{"formula": "Fm-3m Ag(100) on P213 RuSi(100)", "xc": "r2SCAN+rVV10", "d_min (film–substrate) [Å]": 2.48, "interface dipole potential [eV]": -0.451}